Calculated properties

With PBEsol ΔSCF on r²SCAN+rVV10 geometries, we obtain for a Cl atom (bonded to Ti, and to Mo of the surface) of intact adsorbed TiCl4 on Mo(110) with one threefold-site O atom per two top-layer Mo atoms (2×1 periodicity) (surface concentration Γ = 0.89 nm⁻²) (remark: not checked against measurements; partly dissociated, with a bond stretched by over 18%; at best metastable, as a reacted form is lower) a chemical shift of the chlorine 2p3/2 binding energy relative to chlorine bonded to titanium in TiCl4 vapour, corrected by adding the work function of the adsorbate-free surface of -2.00 eV.

Calculations on a Cl atom (bonded to Hf of the surface) of reacted SiCl2 (split into ClSi (on Hf and O) and Cl (on Hf)) on hydroxylated monoclinic HfO2(-111), with 2.3 terminal OH and 2.3 bridging OH per nm² (coverage 0.76 per nm²) with PBEsol ΔSCF on r²SCAN+rVV10 geometries (remark: not checked against measurements; other products may be lower) yield a Cl 2p3/2 core-electron binding energy shift (ΔCEBE) relative to Cl bound to Si in an isolated SiCl2 molecule of -3.20 eV.

With r²SCAN ΔSCF on r²SCAN+rVV10 geometries, we obtain for a Cl atom (in Cl2Ti; bonded to Ti, and to Ir of the surface) of the adsorbed product of the step TiCl3* → TiCl2* + Cl* (earlier: TiCl4 dissociates at its bond to Cl) on bare Ir(111) (coverage 0.98 per nm²) (remark: not checked against measurements; the product may have lower forms) a chemical shift of the chlorine 2p3/2 binding energy relative to chlorine bonded to titanium in TiCl4 vapour, corrected by adding the work function of the adsorbate-free surface of -1.92 eV, an initial-state part of BE(Cl 2p3/2) + Φ(adsorbate-free surface) − BE(2p3/2 of Ti-bonded Cl in TiCl4 gas) of 0.56 eV and a final-state contribution to the Cl 2p3/2 core-level shift relative to Cl bonded to Ti in gas-phase TiCl4, with the work function of the adsorbate-free surface added of -2.48 eV.

Calculations on a Cl atom (in Cl3Si; bonded to Si, and to Ru of the surface; one of 2 alike) of reacted SiCl4 (split into Cl3Si (on Ru) and Cl (on Ru)) on bare Ru(0001) (coverage 0.99 per nm²) with r²SCAN ΔSCF on r²SCAN+rVV10 geometries (remark: not checked against measurements; other products may be lower) yield a chemical shift of the chlorine 2p3/2 binding energy relative to chlorine bonded to silicon in SiCl4 vapour, corrected by adding the work function of the adsorbate-free surface of -2.51 eV, an initial-state part of BE(Cl 2p3/2) + Φ(adsorbate-free surface) − BE(2p3/2 of Si-bonded Cl in SiCl4 gas) of 0.44 eV and a final-state contribution to the Cl 2p3/2 core-level shift relative to Cl bonded to Si in gas-phase SiCl4, with the work function of the adsorbate-free surface added of -2.95 eV.

With PBEsol ΔSCF on r²SCAN+rVV10 geometries, we obtain for a Cl atom (in Cl3Si; bonded to Si; one of 3 alike) of the adsorbed product of the step O-H* + Si(nPr)Cl3 → O-SiCl3* + C3H8 on non-crystalline SiO2 carrying 4.1 OH per nm² of surface (surface concentration Γ = 0.69 nm⁻²) (remark: not checked against measurements; one small patch, and a learned potential made the glass; the surface is metastable, as it has a lower form; the product may have lower forms) a core-level Cl 2p3/2 binding-energy shift (relative to Cl bonded to Si in gaseous Si(nPr)Cl3) of 0.05 eV.

With PBEsol ΔSCF on r²SCAN+rVV10 geometries, we obtain for a Cl atom (in CH3AlCl; bonded to Al) of reacted AlMe2Cl (split into CH3AlCl (on Ge) and CH3 (on Ge)) on p(2×2) asymmetric-dimer reconstruction of clean Ge(100) (surface concentration Γ = 0.78 nm⁻²) (remark: not checked against measurements; other products may be lower) a core-level Cl 2p3/2 binding-energy shift (relative to Cl bonded to Al in gaseous AlMe2Cl) of -2.11 eV.

Calculations on a Cl atom (bonded to Si of the surface) of reacted SiMe3Cl (split into C3H9Si (on Si) and Cl (on Si)) on clean NiSi(010) slab (Miller indices referred to the Pnma cell with b shortest) (surface concentration Γ = 0.89 nm⁻²) with RPBE ΔSCF on r²SCAN+rVV10 geometries (remark: not checked against measurements; the thin slab distorts; the surface is metastable, as it has a lower form; other products may be lower) yield a core-level Cl 2p3/2 binding-energy shift (relative to Cl bonded to Si in gaseous SiMe3Cl, after adding the adsorbate-free surface's work function) of -2.04 eV.

With r²SCAN ΔSCF on r²SCAN+rVV10 geometries, we obtain for a Cl atom (bonded to Hf; one of 4 alike) of intact adsorbed HfCl4 on (OH + H)/AlN(10-10) (one Al-OH bond per top Al, one N-H bond per top N) (surface concentration Γ = 1.08 nm⁻²) (remark: not checked against measurements; the surface is metastable, as it has a lower form) a Cl 2p3/2 core-electron binding energy shift (ΔCEBE) relative to Cl bound to Hf in an isolated HfCl4 molecule of -2.95 eV, a Cl 2p3/2 CLS in the initial-state approximation, relative to Cl bonded to Hf in isolated HfCl4 molecules of -2.00 eV and a screening contribution to the Cl 2p3/2 binding energy shift with respect to Cl bound to Hf in gaseous HfCl4 of -0.95 eV.

Calculations on a Cl atom (in Cl3Hf; bonded to Hf, and to Si of the surface; one of 2 alike) of reacted HfCl4 (split into Cl3Hf (on Co and Si) and Cl (on Co and Si)) on bare CoSi2(111), ending in a Si-Co-Si trilayer (coverage 0.91 per nm²) with RPBE ΔSCF on r²SCAN+rVV10 geometries (remark: not checked against measurements; other products may be lower) yield a chemical shift of the chlorine 2p3/2 binding energy relative to chlorine bonded to hafnium in HfCl4 vapour, corrected by adding the work function of the adsorbate-free surface of -2.16 eV.

With PBEsol ΔSCF on r²SCAN+rVV10 geometries, we obtain for a Cl atom (bonded to Si; Cl-Si 2.05 Å; one of 2 alike) of intact adsorbed Si2Cl6 on clean C54-TiSi2(001) (surface concentration Γ = 0.64 nm⁻²) (remark: not checked against measurements; the thin slab distorts; the surface is metastable, as it has a lower form; partly dissociated, with a bond stretched by over 18%; at best metastable, as a reacted form is lower; a bond of the surface opens; a charge-transfer final state, so the main line may lie higher) a chemical shift of the chlorine 2p3/2 binding energy relative to chlorine bonded to silicon in Si2Cl6 vapour, corrected by adding the work function of the adsorbate-free surface of -2.76 eV.

Calculations on a Cl atom (bonded to Si, and to Ru of the surface; one of 2 alike) of intact adsorbed SiMe2Cl2 on bare, unpassivated (110) RuAl (surface concentration Γ = 1.00 nm⁻²) with r²SCAN ΔSCF on r²SCAN+rVV10 geometries (remark: not checked against measurements; at best metastable, as a reacted form is lower) yield a core-level Cl 2p3/2 binding-energy shift (relative to Cl bonded to Si in gaseous SiMe2Cl2, after adding the adsorbate-free surface's work function) of -0.62 eV, an initial-state part of the Cl 2p3/2 shift (relative to Cl bonded to Si in gaseous SiMe2Cl2, after adding the adsorbate-free surface's work function) of 1.76 eV and a final-state (screening) part of the Cl 2p3/2 shift (relative to Cl bonded to Si in gaseous SiMe2Cl2, after adding the adsorbate-free surface's work function) of -2.38 eV.

With HSE06 ΔSCF on r²SCAN+rVV10 geometries, we obtain for a Cl atom (bonded to In of the surface) of the adsorbed product of the step HfCl4 → HfCl3* + Cl* on bare InP(110) (coverage 0.68 per nm²) (remark: not checked against measurements; the product may have lower forms) a Cl 2p3/2 core-electron binding energy shift (ΔCEBE) relative to Cl bound to Hf in an isolated HfCl4 molecule of -3.65 eV.

With PBEsol ΔSCF on r²SCAN+rVV10 geometries, we obtain for a Cl atom (bonded to Si, and to Al of the surface; one of 2 alike) of intact adsorbed SiH2Cl2 on bare (0001) surface of α-Al2O3 (surface concentration Γ = 0.73 nm⁻²) (remark: not checked against measurements; at best metastable, as a reacted form is lower) a Cl 2p3/2 core-electron binding energy shift (ΔCEBE) relative to Cl bound to Si in an isolated SiH2Cl2 molecule of 0.08 eV.

With PBEsol ΔSCF on r²SCAN+rVV10 geometries, we obtain for a Cl atom (bonded to Si, and to Ti of the surface; one of 3 alike) of intact adsorbed SiHCl3 on bare, unpassivated (100) TiN (surface concentration Γ = 0.86 nm⁻²) (remark: not checked against measurements; at best metastable, as a reacted form is lower) a chemical shift of the chlorine 2p3/2 binding energy relative to chlorine bonded to silicon in SiHCl3 vapour, corrected by adding the work function of the adsorbate-free surface of -3.92 eV.

Calculations on a Cl atom (bonded to Al; accepting an H bond from O; one of 2 alike) of intact adsorbed AlCl3 on non-crystalline InGaZnO4 carrying 6.9 OH per nm² of surface (surface concentration Γ = 0.86 nm⁻²) with r²SCAN ΔSCF on r²SCAN+rVV10 geometries (remark: not checked against measurements; one small patch, and a learned potential made the glass; the surface is metastable, as it has a lower form; a bond of the surface opens) yield a Cl 2p3/2 core-electron binding energy shift (ΔCEBE) relative to Cl bound to Al in an isolated AlCl3 molecule of -2.53 eV, a Cl 2p3/2 CLS in the initial-state approximation, relative to Cl bonded to Al in isolated AlCl3 molecules of -1.48 eV and a screening contribution to the Cl 2p3/2 binding energy shift with respect to Cl bound to Al in gaseous AlCl3 of -1.05 eV.

With r²SCAN ΔSCF on r²SCAN+rVV10 geometries, we obtain for a Cl atom (bonded to In, and to Al of the surface; one of 2 alike) of intact adsorbed InCl3 on bare, unpassivated (110) NiAl (surface concentration Γ = 1.08 nm⁻²) (remark: not checked against measurements) a chemical shift of the chlorine 2p3/2 binding energy relative to chlorine bonded to indium in InCl3 vapour, corrected by adding the work function of the adsorbate-free surface of -2.81 eV, an initial-state part of BE(Cl 2p3/2) + Φ(adsorbate-free surface) − BE(2p3/2 of In-bonded Cl in InCl3 gas) of -0.30 eV and a final-state contribution to the Cl 2p3/2 core-level shift relative to Cl bonded to In in gas-phase InCl3, with the work function of the adsorbate-free surface added of -2.51 eV.

With r²SCAN ΔSCF on r²SCAN+rVV10 geometries, we obtain for a Cl atom (in C2H6ClSi; bonded to Si, and to Cu of the surface) of reacted SiMe2Cl2 (split into C2H6ClSi (on Cu) and Cl (on Cu)) on adsorbate-free Cu (111) facet (surface concentration Γ = 1.14 nm⁻²) (remark: not checked against measurements; other products may be lower) a core-level Cl 2p3/2 binding-energy shift (relative to Cl bonded to Si in gaseous SiMe2Cl2, after adding the adsorbate-free surface's work function) of -2.09 eV, an initial-state part of the Cl 2p3/2 shift (relative to Cl bonded to Si in gaseous SiMe2Cl2, after adding the adsorbate-free surface's work function) of 0.69 eV and a final-state (screening) part of the Cl 2p3/2 shift (relative to Cl bonded to Si in gaseous SiMe2Cl2, after adding the adsorbate-free surface's work function) of -2.78 eV.

Calculations on a Cl atom (in ClMoO2; bonded to Mo) of the adsorbed product of the step Si-H* + MoO2Cl2 → Si-MoO2Cl* + HCl on H-covered Si(100)-p(2×1) with all dimers doubly occupied (one H per dimer Si) (surface concentration Γ = 0.85 nm⁻²) with PBEsol ΔSCF on r²SCAN+rVV10 geometries (remark: not checked against measurements; the product may have lower forms; less sure, as electrons probably drifted into a level that the hole pulls down) yield a Cl 2p3/2 core-electron binding energy shift (ΔCEBE) relative to Cl bound to Mo in an isolated MoO2Cl2 molecule of -2.60 eV.

Calculations on a Cl atom (in Cl2MoO; bonded to Mo, and to Co of the surface) of reacted MoOCl4 (split into Cl2MoO (on Co) and 2 × Cl (on Co)) on adsorbate-free Co (0001) facet (surface concentration Γ = 1.19 nm⁻²) with PBEsol ΔSCF on r²SCAN+rVV10 geometries (remark: not checked against measurements; other products may be lower) yield a chemical shift of the chlorine 2p3/2 binding energy relative to chlorine bonded to molybdenum in MoOCl4 vapour, corrected by adding the work function of the adsorbate-free surface of -1.95 eV.

With HSE06 ΔSCF on r²SCAN+rVV10 geometries, we obtain for a Cl atom (bonded to Hf; one of 2 alike) of intact adsorbed HfCl4 on hydroxylated monoclinic ZrO2(-111) surface (4.5 bridging OH/nm²) (surface concentration Γ = 0.75 nm⁻²) (remark: not checked against measurements; a bond of the surface opens) a Cl 2p3/2 core-electron binding energy shift (ΔCEBE) relative to Cl bound to Hf in an isolated HfCl4 molecule of -3.10 eV.

With r²SCAN ΔSCF on r²SCAN+rVV10 geometries, we obtain for a Cl atom (bonded to Si; Cl-Si 2.20 Å; one of 2 alike) of intact adsorbed Si2Cl6 on amorphous Si3N4 with 4.3 NH2 and 4.3 NH per nm² (coverage 0.86 per nm²) (remark: not checked against measurements; one small patch, and a learned potential made the glass; the surface is metastable, as it has a lower form) a Cl 2p3/2 core-electron binding energy shift (ΔCEBE) relative to Cl bound to Si in an isolated Si2Cl6 molecule of -3.86 eV, a Cl 2p3/2 CLS in the initial-state approximation, relative to Cl bonded to Si in isolated Si2Cl6 molecules of -2.69 eV and a screening contribution to the Cl 2p3/2 binding energy shift with respect to Cl bound to Si in gaseous Si2Cl6 of -1.17 eV.

With r²SCAN ΔSCF on r²SCAN+rVV10 geometries, we obtain for a Cl atom (bonded to Zn of the surface) of reacted AlMe2Cl (split into C2H6Al (on O) and Cl (on Zn)) on hydroxylated wurtzite ZnO(0001), with 5.6 bridging OH per nm² (coverage 0.92 per nm²) (remark: not checked against measurements; the slab has an unscreened polarization field; other products may be lower) a core-level Cl 2p3/2 binding-energy shift (relative to Cl bonded to Al in gaseous AlMe2Cl) of -3.79 eV, an initial-state part of the Cl 2p3/2 shift (relative to Cl bonded to Al in gaseous AlMe2Cl) of -1.88 eV and a final-state (screening) part of the Cl 2p3/2 shift (relative to Cl bonded to Al in gaseous AlMe2Cl) of -1.91 eV.

With r²SCAN ΔSCF on r²SCAN+rVV10 geometries, we obtain for a Cl atom (bonded to 3 Rh of the surface) of reacted WCl6 (split into Cl5W (on Rh) and Cl (on Rh)) on bare Rh(111) (coverage 1.01 per nm²) (remark: not checked against measurements; other products may be lower) a chemical shift of the chlorine 2p3/2 binding energy relative to chlorine bonded to tungsten in WCl6 vapour, corrected by adding the work function of the adsorbate-free surface of -2.02 eV, an initial-state part of BE(Cl 2p3/2) + Φ(adsorbate-free surface) − BE(2p3/2 of W-bonded Cl in WCl6 gas) of 0.50 eV and a final-state contribution to the Cl 2p3/2 core-level shift relative to Cl bonded to W in gas-phase WCl6, with the work function of the adsorbate-free surface added of -2.52 eV.